Computed values

Crystal	Space group	Method	net spin moment [Bohr magnetons per atom]
Mo<sub>3</sub>CsO<sub>9</sub>	C2/m, #12	r2SCAN+rVV10	0.00
Zr<sub>3</sub>O<sub>4</sub>S<sub>2</sub>	P-3m1, #164	r2SCAN	0.00
AlGaU	P6/mmm, #191	r2SCAN	0.00
Ce2C3	I-43d	PBE	0.00
RbAlC<sub>2</sub>O<sub>6</sub>	R-3m, #166	r2SCAN+rVV10	0.00
TaScYb<sub>2</sub>O<sub>6</sub>	Fm-3m, #225	r2SCAN	0.00
delafossite copper(I) aluminate	R-3m, #166	PBE	0.00
Pt<sub>2</sub>Yb<sub>5</sub>	C2/c, #15	r2SCAN	0.00